RbAgNpTe3 in Cmcm; r2SCAN+rVV10 shifted to the HSE06 gap; computed absorption onset relative to the band gap 0.27 eV; direct optical absorption onset E_onset at 10 μm⁻¹ 1.73 eV; direct contribution to the absorption coefficient at 589 nm 18 per μm; η_max of an ideal 0.5 μm thick solar cell (direct transitions only) 25.1 %
Ag2GeTe3 in Cc; r2SCAN+rVV10 shifted to the HSE06 gap; computed absorption onset relative to the band gap 0.02 eV; direct optical absorption onset E_onset at 10 μm⁻¹ 0.98 eV; direct contribution to the absorption coefficient at 589 nm 27 per μm; η_max of an ideal 0.5 μm thick solar cell (direct transitions only) 14.1 %
CsBaHgF6 in Imma; r2SCAN shifted to the HSE06 gap; computed absorption onset relative to the band gap 0.02 eV; direct optical absorption onset E_onset at 10 μm⁻¹ 2.29 eV; direct contribution to the absorption coefficient at 589 nm 0.00 per μm; η_max of an ideal 0.5 μm thick solar cell (direct transitions only) 11.5 %
Na2Cu2ThSe4 in C2/m; r2SCAN shifted to the HSE06 gap; computed absorption onset relative to the band gap 0.64 eV; direct optical absorption onset E_onset at 10 μm⁻¹ 3.00 eV; direct contribution to the absorption coefficient at 589 nm 0.75 per μm; η_max of an ideal 0.5 μm thick solar cell (direct transitions only) 15.0 %
K4Pa3NpN8 in R-3m; r2SCAN shifted to the HSE06 gap; computed absorption onset relative to the band gap 0.51 eV; direct optical absorption onset E_onset at 10 μm⁻¹ 3.44 eV; direct contribution to the absorption coefficient at 589 nm 0.00 per μm; η_max of an ideal 0.5 μm thick solar cell (direct transitions only) 6.9 %
BaSr3Bi4O12 in P1; r2SCAN shifted to the HSE06 gap; computed absorption onset relative to the band gap 0.90 eV; direct optical absorption onset E_onset at 10 μm⁻¹ 2.02 eV; direct contribution to the absorption coefficient at 589 nm 38 per μm; η_max of an ideal 0.5 μm thick solar cell (direct transitions only) 10.5 %
Cs2MnP2Se6 in P2_1/c; r2SCAN+rVV10 shifted to the HSE06 gap; computed absorption onset relative to the band gap 0.11 eV; direct optical absorption onset E_onset at 10 μm⁻¹ 3.70 eV; direct contribution to the absorption coefficient at 589 nm 0.00 per μm; η_max of an ideal 0.5 μm thick solar cell (direct transitions only) 6.6 %
TlTcHBr6 in P1; r2SCAN+rVV10 shifted to the HSE06 gap; computed absorption onset relative to the band gap 0.09 eV; direct optical absorption onset E_onset at 10 μm⁻¹ 2.69 eV; direct contribution to the absorption coefficient at 589 nm 0.00 per μm; η_max of an ideal 0.5 μm thick solar cell (direct transitions only) 15.0 %
NaBi2MnO6 in R3; r2SCAN+U shifted to the HSE06 gap; computed absorption onset relative to the band gap 0.17 eV; direct optical absorption onset E_onset at 10 μm⁻¹ 1.52 eV; direct contribution to the absorption coefficient at 589 nm 0.12 per μm; η_max of an ideal 0.5 μm thick solar cell (direct transitions only) 21.0 %
C12H12ClFN2O3 in P-1; r2SCAN+rVV10 shifted to the HSE06 gap; computed absorption onset relative to the band gap 0.11 eV; direct optical absorption onset E_onset at 10 μm⁻¹ 2.98 eV; direct contribution to the absorption coefficient at 589 nm 0.00 per μm; η_max of an ideal 0.5 μm thick solar cell (direct transitions only) 4.7 %
BiAuS2 in R-3m; r2SCAN+rVV10 shifted to the HSE06 gap; computed absorption onset relative to the band gap 0.98 eV; direct optical absorption onset E_onset at 10 μm⁻¹ 2.89 eV; direct contribution to the absorption coefficient at 589 nm 0.00 per μm; η_max of an ideal 0.5 μm thick solar cell (direct transitions only) 7.2 %
KPuI6 in R-3; r2SCAN+rVV10 shifted to the HSE06 gap; computed absorption onset relative to the band gap 0.08 eV; direct optical absorption onset E_onset at 10 μm⁻¹ 0.79 eV; direct contribution to the absorption coefficient at 589 nm 12 per μm; η_max of an ideal 0.5 μm thick solar cell (direct transitions only) 15.8 %
CuAsS2 in Pna2_1; r2SCAN shifted to the HSE06 gap; computed absorption onset relative to the band gap 0.03 eV; direct optical absorption onset E_onset at 10 μm⁻¹ 1.82 eV; direct contribution to the absorption coefficient at 589 nm 17 per μm; η_max of an ideal 0.5 μm thick solar cell (direct transitions only) 31.8 %
Li3Tl3PdO8 in R-3m; r2SCAN shifted to the HSE06 gap; computed absorption onset relative to the band gap 0.86 eV; direct optical absorption onset E_onset at 10 μm⁻¹ 3.74 eV; direct contribution to the absorption coefficient at 589 nm 0.00 per μm; η_max of an ideal 0.5 μm thick solar cell (direct transitions only) 6.3 %
Tl3AsSe4 in Pnma; r2SCAN+rVV10 shifted to the HSE06 gap; computed absorption onset relative to the band gap 0.26 eV; direct optical absorption onset E_onset at 10 μm⁻¹ 2.16 eV; direct contribution to the absorption coefficient at 589 nm 9.7 per μm; η_max of an ideal 0.5 μm thick solar cell (direct transitions only) 25.8 %
anti-K2NiF4-type Ca4Bi2O; r2SCAN+rVV10 shifted to the HSE06 gap; computed absorption onset relative to the band gap 0.32 eV; direct optical absorption onset E_onset at 10 μm⁻¹ 2.19 eV; direct contribution to the absorption coefficient at 589 nm 6.7 per μm; η_max of an ideal 0.5 μm thick solar cell (direct transitions only) 21.6 %